r2SCAN+rVV10 gives the etch step HBr(g) → Br (on 1 In) + H (on 1 As) (HBr splitting its H-Br bond, starting over In and As) on bare In0.5Ga0.5As(110) (1.46 nm² cell) (remark: its k-points omit Γ, so the gap may be too wide; the alloy is an ordered stand-in) an E_HOMO − E_vac of the slab before reaction of -5.39 eV and a lowest unoccupied level of the slab relative to the vacuum level before reaction of -3.75 eV. r2SCAN+rVV10 predicts that the etch step (*O)2SiF2 + HF(g) + H2O(g) → (*O)SiF3 + *OH + H2O(g) (HF breaking the Si-O back bond, with H2O as the proton's relay) on F-covered SiO2(0001) (α-quartz, 9.7 F/nm²) (1.44 nm² surface cell) (remark: one edge is a state of the slab's back) has an E_HOMO − E_vac of the slab before reaction of -9.36 eV and a lowest unoccupied level of the slab relative to the vacuum level before reaction of -2.79 eV. r2SCAN+rVV10 predicts that the etch step (*Ge)GeH3 + HF(g) → *GeH + GeH3F(g) (HF breaking the last Ge-Ge back bond) on H-terminated Ge(111) (one H per surface Ge atom) (1.25 nm² surface cell) (remark: its k-points omit Γ, so the gap may be too wide) has an E_HOMO − E_vac of the slab before reaction of -4.68 eV, a lowest unoccupied level of the slab relative to the vacuum level before reaction of -3.19 eV and a vacuum-referenced energy of the slab's highest occupied state after reaction and desorption of any volatile product of -4.69 eV. r2SCAN+rVV10 predicts that the reaction AsH2C(CH3)3(g) + CH3* → AsHC(CH3)3* + CH4(g) (exchange with a surface group; the molecule's H atom bonds to the surface group's C atom, and the rest of the molecule stays on the surface) at a surface Ga atom on otherwise bare GaP(110) surface (hydrogen attached to an adjacent phosphorus atom, in-plane cell area 1.25 nm²) (remark: its k-points omit Γ, so the gap may be too wide) has an E_HOMO − E_vac of the slab before the reaction step of -5.62 eV, a slab LUMO energy relative to vacuum before the reaction step of -3.71 eV and an E_HOMO − E_vac of the slab after the reaction step with any gaseous product removed of -5.27 eV. r2SCAN+rVV10 predicts that the reaction SiH4(g) → SiH3* + H* (dissociative adsorption; SiH3 goes to the P atom and H to the In atom) at two top atoms that face each other across a trough (bare In and bare P) on clean (110)-oriented InP surface (1.47 nm² supercell) (remark: its k-points omit Γ, so the gap may be too wide) has an E_HOMO − E_vac of the slab before the reaction step of -5.61 eV and a slab LUMO energy relative to vacuum before the reaction step of -3.66 eV. r2SCAN+rVV10 gives the reaction O-AlH2(NMe3)* + H2O → O-AlH(OH)(NMe3)* + H2 (co-reactant's ligand exchange; following O-H* + AlH3(NMe3) → O-AlH2(NMe3)* + H2; the grafted Al is bonded to one O and one OH of the surface) on hydroxylated α-Al2O3(0001) with 15.3 bridging OH per nm² (1.37 nm² supercell) an E_HOMO − E_vac of the slab before the reaction step of -5.55 eV, a slab LUMO energy relative to vacuum before the reaction step of -0.54 eV and a Δμz per cell at the TS relative to the surface before reaction (z along the outward normal) of -0.01 e Å. r2SCAN+rVV10 predicts that the reaction B-N-H* + AlMe3 → B-N-AlMe2* + CH4 (next cycle's ligand exchange; following N-H* + BCl3 → N-BCl2* + HCl and then N-BCl2* + NH3 → N-BCl(NH2)* + HCl and then N-BCl(NH2)* + NH3 → N-B(NH2)2* + HCl; the grafted B is bonded to one NH of the surface) on β-Si3N4(0001) terminated with 6.0 NH2 and 6.0 NH groups per nm² (1.50 nm² supercell) has an E_HOMO − E_vac of the slab after the reaction step with any gaseous product removed of -5.06 eV, an energy of the slab's lowest unoccupied state relative to the vacuum level after reaction and removal of any gas-phase product of -0.95 eV and a μ_after − μ_before for the surface in this step (per cell, outward component, without any gaseous product) of -0.64 e Å. r2SCAN+rVV10 predicts that the reaction N-AlH2(NMe3)* + NH3 → N-AlH(NH2)(NMe3)* + H2 (co-reactant's ligand exchange; following N-H* + AlH3(NMe3) → N-AlH2(NMe3)* + H2; the grafted Al is bonded to one N and two NH2 of the surface) on AlN(10-10) slab whose top Al atoms each carry one NH2 and whose top N atoms each carry one H (0.93 nm² supercell) (remark: other bonds change too) has an E_HOMO − E_vac of the slab after the reaction step with any gaseous product removed of -5.01 eV, an energy of the slab's lowest unoccupied state relative to the vacuum level after reaction and removal of any gas-phase product of -0.95 eV and a μ_after − μ_before for the surface in this step (per cell, outward component, without any gaseous product) of -0.24 e Å. r2SCAN+rVV10 gives the etch step (*Ge)2(*SiH)Ge• + CH3Cl(g) → (*Ge)2(*SiH)GeCl + CH3(g) (the dangling bond taking Cl from CH3Cl) on Si0.5Ge0.5(100)-(2×1), with one H on each dimer atom (1.22 nm² cell) (remark: its k-points omit Γ, so the gap may be too wide; one random arrangement of the alloy) an E_HOMO − E_vac of the slab before reaction of -4.99 eV, a lowest unoccupied level of the slab relative to the vacuum level before reaction of -4.10 eV and a vacuum-referenced energy of the slab's highest occupied state after reaction and desorption of any volatile product of -5.39 eV. r2SCAN+rVV10 gives the etch step (*Si)2(*SiCl)SnCl → the surface without it + SnCl2(g) (SnCl2 leaving, with its neighbour's Cl; Sn in place of the reacting Si atom) on (100) silicon with a 2×1 dimer reconstruction and every dimer atom singly Cl-terminated (1.18 nm² surface cell) (remark: its k-points omit Γ, so the gap may be too wide) an E_HOMO − E_vac of the slab before reaction of -6.24 eV and a lowest unoccupied level of the slab relative to the vacuum level before reaction of -4.77 eV. r2SCAN+rVV10 predicts that the etch step *Sn + *OH + HF(g) + HF(g) → *Sn-F + HF(g) + H2O(g) (HF turning OH into H2O, with a second HF as the proton's relay) on hydroxylated rutile SnO2(110), with 4.7 terminal OH and 4.7 bridging OH per nm² (1.29 nm² surface cell) (remark: sensitive to the slab's thickness) has a vacuum-referenced energy of the slab's highest occupied state after reaction and desorption of any volatile product of -7.66 eV, a slab LUMO energy vs. vacuum after reaction, with any gas-phase product removed of -5.40 eV and an outward dipole difference per cell, μ_final − μ_initial, between the surfaces after and before the step, with any gaseous product desorbed of -0.14 e Å. r2SCAN+rVV10 predicts that the reaction O-Ti(NMe2)3* + H2O → O-Ti(NMe2)2(OH)* + HNMe2 (co-reactant's ligand exchange; following O-H* + Ti(NMe2)4 → O-Ti(NMe2)3* + HNMe2; the grafted Ti is bonded to two O of the surface) on hydroxylated monoclinic ZrO2(-111) surface bearing 4.5 bridging OH per nm² (1.33 nm² supercell) has an E_HOMO − E_vac of the slab before the reaction step of -4.98 eV, a slab LUMO energy relative to vacuum before the reaction step of -1.93 eV and a Δμz per cell at the TS relative to the surface before reaction (z along the outward normal) of 0.07 e Å.